| formula | case | functional | remark | IR intensity per cell with the field normal to the surface [km/mol] |
|---|---|---|---|---|
| uncovered (111) face of copper | band of the antisymmetric C-H stretch of CH3 bonded to Si (6 modes per cell) at the reacting site after the step SiMe3(NMe2) → SiMe3* + NMe2*, 0.9 nm² per periodic cell | DFT-PBEsol | not checked against measurements; the product may have lower forms | 13 |